First-principles data

compound & space group & system & functional & palladium vacancy energy E$_{vac}$ with the random-phase approximation (RPA) correction [eV] \\
\hline
MgPdTe & F$\bar{4}$3m & neutral Pd vacancy (VPd) & r2SCAN+rVV10 with the RPA's correction & 0.44 \\